Within HSE06 hybrid DFT, the Ge_Ga–Fe_Ga center in gallium mononitride (most stable geometry for each charge state) (remark: not checked against measurements) is found to have a formation energy relative to the unstrained crystal at -1.5% hydrostatic volume strain, charge +1, Fermi energy at the valence band edge of 0 meV, a formation energy relative to the unstrained crystal at +1.5% hydrostatic volume strain, charge +1, Fermi energy at the valence band edge of 0 meV, a formation enthalpy change of the defect in charge state +1 with -2% equibiaxial strain in the (001) plane, Fermi energy at the valence-band edge of 64 meV, a formation enthalpy change of the defect in charge state +1 with +2% equibiaxial strain in the (001) plane, Fermi energy at the valence-band edge of 66 meV, an E_form(ε = -1%) − E_form(ε = 0), uniaxial σ ∥ [100], q = +1, EF = EV, lowest-energy orientation of 46 meV and an E_form(ε = +1%) − E_form(ε = 0), uniaxial σ ∥ [100], q = +1, EF = EV, lowest-energy orientation of 24 meV.